3C-SiC [F-43m], Y on Si's site, neutral, 1 unpaired electron
functional: r2SCAN
distance from Y to C (the 3 nearest C): 2.21 Å
stretching force constant between Y and C (the 3 nearest C): 11.6 eV/Å²
distance from Y to C (the 4th nearest C): 2.23 Å
stretching force constant between Y and C (the 4th nearest C): 9.7 eV/Å²

hafnium orthosilicate (HfSiO₄) [I4₁/amd, No. 141], F-for-O substitution complexed with a H interstitial defect (F(O)–Hᵢ), charge -1, spin 1/2, about C1 symmetry, nucleus: Si with 4 O at 1.62 to 1.63 Å, 2.98 Å from the atom with the most spin
functional: PBEsol on HSE06 geometries
remark: this charge is never the stable one
net spin on the atom (in its Voronoi cell): 0.004 electrons

alpha-aluminium oxide [R-3c, No. 167], Ga-for-Al substitution complexed with a Mg-for-Al substitution (Ga(Al)–Mg(Al)), charge +1, spin 1, about C1 symmetry, nucleus: O with 3 Al at 1.86 to 2.04 Å, 6.17 Å from the atom with the most spin
functional: HSE06
net p spin on the atom (in its PAW sphere): 0.551 electrons

quartz-type germanium oxide, Ti-for-Ge substitution (Ti(Ge)), energetically preferred configuration in each charge state
functional: r2SCAN
remark: not checked against measurements
lowest principal value of the elastic dipole (positive if it expands the crystal) (charge 0): 1.3 eV
middle principal value of the elastic dipole (positive if it expands the crystal) (charge 0): 2.2 eV
highest principal value of the elastic dipole (positive if it expands the crystal) (charge 0): 3.8 eV